[r²SCAN+rVV10] Cs2CaSnBr6 (cesium calcium tin bromide) (P2_1/c, monoclinic): theoretical density = 4.05 g cm⁻³, decomposition energy ΔEd (compound minus competing phases) = 6 meV per atom, E_coh = 3.41 eV atom⁻¹
[r²SCAN+D4] Bi2OS2 (Pnma, orthorhombic): theoretical density = 6.96 g cm⁻³, decomposition energy ΔEd (compound minus competing phases) = 96 meV per atom
[r²SCAN] Sr2HfGeO6 (I4/m, tetragonal): theoretical density = 7.05 g cm⁻³, decomposition energy ΔEd (compound minus competing phases) = 7 meV per atom, E_coh = 6.17 eV atom⁻¹
[r²SCAN] LuF3 (lutetium fluoride) (Pnma, orthorhombic): theoretical density = 8.30 g cm⁻³, decomposition energy ΔEd (compound minus competing phases) = -1005 meV per atom, E_coh = 6.13 eV atom⁻¹ [experimental value: density = 8.44 g/cm³]
[r²SCAN] PbCe2ThGe4O16 (P1, triclinic): theoretical density = 7.24 g cm⁻³, decomposition energy ΔEd (compound minus competing phases) = 49 meV per atom, E_coh = 5.68 eV atom⁻¹
[r²SCAN+rVV10] KGd2ONI2 (Cmme): theoretical density = 5.83 g cm⁻³, E_coh = 5.06 eV atom⁻¹
[OFR2] Hf9N4S8 (P-3m1, trigonal): theoretical density = 9.23 g cm⁻³, density of states at the Fermi energy = 0.18 per eV per atom
[r²SCAN] HgTiTeO6 (R3, rhombohedral): theoretical density = 7.12 g cm⁻³, decomposition energy ΔEd (compound minus competing phases) = 82 meV per atom, E_coh = 4.30 eV atom⁻¹
[r²SCAN] CdHfO3 (R-3): theoretical density = 8.57 g cm⁻³, decomposition energy ΔEd (compound minus competing phases) = 25 meV per atom, E_coh = 5.95 eV atom⁻¹
[r²SCAN] PtSbTe (P2_13, cubic): theoretical density = 10.26 g cm⁻³, decomposition energy ΔEd (compound minus competing phases) = 51 meV per atom, E_coh = 3.93 eV atom⁻¹, density of states at the Fermi energy = 0.43 per eV per atom
[r²SCAN] V4Au2C3 (vanadium gold carbide) (R-3m, rhombohedral): theoretical density = 10.25 g cm⁻³, decomposition energy ΔEd (compound minus competing phases) = 45 meV per atom, E_coh = 5.84 eV atom⁻¹, density of states at the Fermi energy = 0.40 per eV per atom
[r²SCAN+rVV10] Sc3MoN4 (P2/c): theoretical density = 5.50 g cm⁻³, decomposition energy ΔEd (compound minus competing phases) = -10 meV per atom, E_coh = 6.58 eV atom⁻¹
[r²SCAN] Ca3La2Te2O12 (P21/c): theoretical density = 5.29 g cm⁻³, decomposition energy ΔEd (compound minus competing phases) = 26 meV per atom, E_coh = 5.43 eV atom⁻¹
[r²SCAN] Au (P4132): theoretical density = 18.07 g cm⁻³, decomposition energy ΔEd (compound minus competing phases) = 65 meV per atom, E_coh = 3.36 eV atom⁻¹, density of states at the Fermi energy = 0.29 per eV per atom [experimental value: Au (Fm-3m): cohesive energy = 368 kJ/mol (heat of sublimation); Au (native gold, Fm-3m): density = 19.3 g/cm³]
[r²SCAN] K24Ir8O33 (potassium iridium oxide) (Amm2, orthorhombic): theoretical density = 4.35 g cm⁻³, decomposition energy ΔEd (compound minus competing phases) = 5 meV per atom, E_coh = 4.01 eV atom⁻¹
[r²SCAN] Nb2SiBAs2 (P-4m2): theoretical density = 6.99 g cm⁻³, decomposition energy ΔEd (compound minus competing phases) = 197 meV per atom, E_coh = 5.38 eV atom⁻¹, density of states at the Fermi energy = 0.25 per eV per atom
[r²SCAN+U+rVV10] Fe2Cr3O12 (P21/c): theoretical density = 3.25 g cm⁻³, decomposition energy ΔEd (compound minus competing phases) = 15 meV per atom
[r²SCAN] Ti2CdN (titanium cadmium nitride) (P6_3/mmc, hexagonal): theoretical density = 6.47 g cm⁻³, decomposition energy ΔEd (compound minus competing phases) = -16 meV per atom, E_coh = 4.92 eV atom⁻¹, density of states at the Fermi energy = 0.48 per eV per atom
[r²SCAN] Na8Al6HSi6O26Br (P1, triclinic): theoretical density = 2.40 g cm⁻³, decomposition energy ΔEd (compound minus competing phases) = 18 meV per atom, E_coh = 5.59 eV atom⁻¹
[r²SCAN+rVV10] Ca3CuAsSe2 (P6_3/mmc, hexagonal): theoretical density = 4.28 g cm⁻³, decomposition energy ΔEd (compound minus competing phases) = 4 meV per atom, E_coh = 4.49 eV atom⁻¹
[r²SCAN] Ta5Si4 (Pnma), no spin: theoretical density = 12.08 g cm⁻³, E_coh = 7.01 eV atom⁻¹, density of states at the Fermi energy = 0.486 per eV per atom
[r²SCAN] Ba5SrMg2Si4O16 (P2, monoclinic): theoretical density = 5.07 g cm⁻³, decomposition energy ΔEd (compound minus competing phases) = 7 meV per atom, E_coh = 6.05 eV atom⁻¹
[r²SCAN] CoGe (P-62m), no spin: theoretical density = 8.09 g cm⁻³, E_coh = 4.38 eV atom⁻¹, density of states at the Fermi energy = 0.271 per eV per atom [experimental value: CoGe (Ni3Sn4 type, C2/m): density = 8.24 g/cm³ (pycnometric)]
[r²SCAN+rVV10] TiSi6(BH4)4F24 (I222, orthorhombic): theoretical density = 1.89 g cm⁻³, decomposition energy ΔEd (compound minus competing phases) = 29 meV per atom, E_coh = 4.33 eV atom⁻¹
[r²SCAN] WFe39Co2Si12As4 (Cmm2, orthorhombic): theoretical density = 7.39 g cm⁻³, decomposition energy ΔEd (compound minus competing phases) = 52 meV per atom, E_coh = 4.76 eV atom⁻¹, density of states at the Fermi energy = 0.60 per eV per atom
[r²SCAN] NbVO5 (niobium vanadium oxide) (P4/nmm, tetragonal): theoretical density = 3.98 g cm⁻³, E_coh = 6.30 eV atom⁻¹
[r²SCAN] W5Re2C7 (tungsten rhenium carbide) (Amm2, orthorhombic): theoretical density = 15.89 g cm⁻³, decomposition energy ΔEd (compound minus competing phases) = 33 meV per atom, E_coh = 7.84 eV atom⁻¹, density of states at the Fermi energy = 0.18 per eV per atom
[r²SCAN+D3] OsI3 (osmium iodide) (P6_3/mcm, hexagonal): theoretical density = 7.19 g cm⁻³, density of states at the Fermi energy = 0.84 per eV per atom
[r²SCAN] Pd5GaAs (palladium gallium arsenide) (P4/mmm, tetragonal): theoretical density = 10.42 g cm⁻³, decomposition energy ΔEd (compound minus competing phases) = -17 meV per atom, E_coh = 4.25 eV atom⁻¹, density of states at the Fermi energy = 0.12 per eV per atom
[r²SCAN+rVV10] LiBeP (P4/nmm): theoretical density = 2.01 g cm⁻³, decomposition energy ΔEd (compound minus competing phases) = -127 meV per atom, E_coh = 3.68 eV atom⁻¹ [experimental value: density = 1.98 g/cm³ (anti-PbFCl type)]
[r²SCAN] Hf-Pd-Au compound HfPd2Au (I4/mmm, tetragonal): theoretical density = 14.82 g cm⁻³, decomposition energy ΔEd (compound minus competing phases) = 3 meV per atom, E_coh = 5.26 eV atom⁻¹, density of states at the Fermi energy = 0.30 per eV per atom
[r²SCAN] Ba3Cu2O5 (barium copper oxide) (Immm, orthorhombic): theoretical density = 6.33 g cm⁻³, decomposition energy ΔEd (compound minus competing phases) = 26 meV per atom, E_coh = 4.84 eV atom⁻¹